Simulation summary

| Crystal | Symmetry | System | Functional | Effective mass of electrons [m_e] |
|---|---|---|---|---|
| SiBAsO₆ | P2₁2₁2₁, No. 19 | - | r2SCAN+rVV10, without spin-orbit coupling, over all directions | 0.73 |
| TlHo₂(AsO₄)₃ | C2/c, No. 15 | - | r2SCAN+rVV10 | 0.47 |
| clinoenstatite-type MgGeO₃ | - | - | HSE06 with spin-orbit coupling where it matters, over all directions | 0.39 |
| Ag2Al6AsP3S4 | Pm | - | r2SCAN, without spin-orbit coupling, over all directions | 0.47 |
| Ga₂Al₅IrO₁₂ | P1̄, No. 2 | carriers: electrons | HSE06 with spin-orbit coupling where it matters, over all directions | 0.38 |
| PoO(TeO₃) | Pnma, No. 62 | - | HSE06 with spin-orbit coupling where it matters, over all directions | 0.64 |
| ZnGa₂SiAs₄ | I4̄2m, No. 121 | - | r2SCAN, without spin-orbit coupling, over all directions | 0.15 |
| CdRe₂O₈ | Pa3̄, No. 205 | carriers: electrons | HSE06 with spin-orbit coupling where it matters, over all directions | 5.56 |